First-principles data

r2SCAN molecular dynamics predicts that the recoil ejection of Ge from the surface of bare Ge(111), with adatoms and rest atoms (2×2) (kick along the outward normal to the Ge atom, which has 3 Ge-Ge bonds to the surface and lies 0.73 Å below the highest atom, 1.66 nm² cell at 0 K, one trajectory after a recoil of 6.187 eV) has a magnetic moment within the Ge's atomic spheres (at 14.36 fs) of 0.00 μB, a magnetic moment within the Ge's atomic spheres (at 27.13 fs) of 0.00 μB, a magnetic moment within the Ge's atomic spheres (at 46.28 fs) of 0.47 μB, a magnetic moment within the Ge's atomic spheres (at 72.24 fs) of 0.64 μB, a magnetic moment within the Ge's atomic spheres (at 106.53 fs) of 0.72 μB and a magnetic moment within the Ge's atomic spheres (at 142.53 fs) of 0.75 μB.